formula, space group, system, functional, remark, result, lab value
ZnGa2SiAs4(102) surface, "I-42m, #121", -, the study of adsorption in HSE06+D4 (starting from r²SCAN's structures), -, oxygen adsorption energy E_ads at the HSE06-D4 level 0.39 eV; sulfur adsorption energy E_ads at the HSE06-D4 level -0.25 eV; E_ads(O) − E_ads(S) (HSE06+D4) 0.64 eV, -
In7SiCAs7S32(100) surface, "P1, #1", -, r²SCAN+rVV10, may be polar, specific surface energy 0.42 J/m², -
Li2ZnNi3O8, "P213, #198", -, DFT-r2SCAN, -, shear modulus 67 GPa; elastic modulus (E) 176 GPa, -
AcZr35, "P-6m2, #187", -, DFT-r2SCAN, -, compression modulus 91 GPa, -
Rh5In4Al, "P2/m, #10", -, DFT-r2SCAN, -, ρ 10.48 g cm⁻³; decomposition energy (negative if stable) 29 meV/atom; E_coh per atom 4.66 eV atom⁻¹; DOS at the Fermi level 0.27 per eV per atom, -
NiCoO2, "R-3m, #166", -, r²SCAN+U, -, mean atomic volume 9.7 Å³ per atom, -
Pd2AgHg, P4/mmm, "(111) surface, sites: 1", "RPA, on RPBE's structures", -, ΔE_O* (RPA) 1.88 eV; adsorption energy of OH in the random phase approximation 0.80 eV; RPA relative adsorption energy Ead(O) − Ead(OH) 1.08 eV, -
Lu2VN2S2, "I41/acd, #142", -, DFT-r2SCAN, -, ρ 7.84 g cm⁻³; decomposition energy (negative if stable) 74 meV/atom; E_coh per atom 5.93 eV atom⁻¹; DOS at the Fermi level 0.11 per eV per atom, -
C38-type MnAlGe, -, -, revTPSS, -, largest local moment 2.00 μ_B; μ_0M_s 0.54 T; Fermi-level spin polarization magnitude 22 %; ferromagnetic stabilization energy relative to the lowest competing magnetic order 9 meV per magnetic atom, "ordered moment = 1.7 μB (Cu2Sb type, for Mn, M(I) site), saturation magnetisation = 0.36 T"
NiCoTe2, P-3m1, (01-12) surface, DFT-r2SCAN, -, work function Φ 4.83 eV, -
WMo2O6, "I4/m, #87", -, r²SCAN+U, -, net magnetic moment μ 0.00 μB per atom, -
TiNiAl(112) surface, "Imma, #74", -, DFT-r2SCAN, -, work function Φ 4.36 eV, -
IrTa7Nb7ReO40, "Cm, #8", -, r²SCANh, -, computed bandgap energy 2.07 eV, -
rhombohedral LaAlO3, "R-3c, #167", -, DFT-r2SCAN, -, ρ 6.51 g cm⁻³; decomposition energy (negative if stable) -69 meV/atom; E_coh per atom 6.83 eV atom⁻¹, density = 6.51 g/cm³ (rhombohedral perovskite)
CaSnAs, P4/nmm, -, r²SCAN+rVV10, -, compression modulus 49 GPa, -
Pt2AgAu3(010) surface, "Cmcm, #63", -, r²SCAN+rVV10, -, specific surface energy 1.49 J/m², -
KGaTi2O6, "Cmcm, #63", -, r²SCAN+rVV10, -, formation enthalpy -2.89 eV atom⁻¹, -
Sr3Y8CrF32, "Pm, #6", -, r²SCAN0, -, ρ 4.79 g cm⁻³, -
Ag5IF4, "C2/m, #12", -, DFT-r2SCAN, -, mean atomic volume 16.6 Å³ per atom, -
SrHfP2, "R-3m, #166", -, DFT-r2SCAN, -, net magnetic moment μ 0.00 μB per atom, -
MgCd2BeS4, I-4, -, r²SCAN+rVV10, -, shear modulus 25 GPa; elastic modulus (E) 68 GPa, -
SrPa2O6, "P-31m, #162", -, DFT-HSE06, -, computed bandgap energy 5.11 eV, -
Zr4Si5Se, "Cmcm, #63", -, DFT-r2SCAN, -, net magnetic moment μ 0.00 μB per atom, -
Ni20Sn3B6(111) surface, "Fm-3m, #225", spin-paired calculation, DFT-r2SCAN, -, specific surface energy 1.83 J/m², -